DFT results

With r²SCAN+D3(BJ), we obtain for C12H12P2S2 (P-1) (at 3 GPa) an electron band mass of 1.25 m_e. With DFT-PBEsol, we obtain for RuFeP4 (P2/m, #10) (remark: doubtful: the gap is so narrow that the bands may be inverted) an electron band mass of 1.19 m_e.